Simulation summary

With r2SCAN with semicore states, we obtain for an O atom (bonded to 1 Ga and 2 Zn at 1.91 to 2.01 Å) in amorphous InGaZnO4 generated with a cooling rate of 270 K/ps (undefected host, quenched structure no. 6) (remark: such values missed their lab check; a learned potential made the glass; the sign means little, as η is near 1) a ¹⁷O NMR quadrupolar coupling parameter C_Q of -2.99 MHz.